First-principles data

Within AM05, FeCo₄Ni₈ [C2/m] (remark: doubtful: it includes the strain energy of another functional's geometry) is found to have a formation energy of 0.0 eV per atom.

Cs₂ScCoBr₆ [P-3m1] was studied in MACE-MPA-0+D3(BJ) (machine-learned potential), where its formation energy equals -1.7 eV per atom.

Within PBEsol, Hg₂SeTe [Pmn2₁] is found to have a formation energy of -0.2 eV per atom.

Within r2SCAN+D3(BJ), ZrSnS₂Se₂ [C2/m] is found to have a formation energy of -1.1 eV per atom.